Simulation summary

At the r2SCAN+rVV10 level, the band of the symmetric Mo-O stretch of O bonded to Mo (one mode per cell) at the reacting site before the step O-H* + O-MoO2Cl* → (O)2MoO2* + HCl (earlier: MoO2Cl2 binds at O-H and loses Cl as HCl) on Si(100)-(2×1) with 0.5 ML OH and 0.5 ML H (one of each on every dimer, OH all on one side of the row) (1.2 nm² cell) (remark: not checked against measurements) shows an out-of-plane IR intensity per cell of 17 km/mol.

At the PBEsol level, the band of the O-H stretch of OH bonded to Hf and Si (one mode per cell) at the reacting site after the step O-HfCl(OH)2* + H2O → O-Hf(OH)3* + HCl (earlier: HfCl4 binds at O-H and loses Cl as HCl, then H2O replaces the grafted group's Cl with OH, releasing HCl (twice)) on α-cristobalite SiO2(101) with 4.9 single silanols per nm² (1.6 nm² cell) (remark: not checked against measurements; the product may have lower forms; rough, from few k-points) shows an absolute IR intensity A per cell (E ∥ surface, both directions summed) of 180 km/mol.

According to r2SCAN+rVV10, the band of the C-C stretch of CH bonded to two C and Ru (mixed with the bend of CH bonded to two C and Ru; the higher in wavenumber of 2 such; one mode per cell) at the reacting site before the step C5H5* + H* → CpH (earlier: CpH dissociates at a bond to H) on bare Ru(0001) surface (1.0 nm² cell) (remark: not checked against measurements) has an out-of-plane IR intensity per cell of 0.0 km/mol.

At the r2SCAN+rVV10 level, the band of the bend of OH bonded to Ga and W (mixed with the W-F stretch of F bonded to W; the lower in wavenumber of 2 such; one mode per cell) at the reacting site after the step O-H* + WF6 → O-WF5* + HF on amorphous InGaZnO4 surface model (OH coverage = 6.9 nm⁻²) (1.2 nm² cell) (remark: not checked against measurements; one small patch, and a learned potential made the glass; the product may have lower forms) shows an out-of-plane IR intensity per cell of 41 km/mol.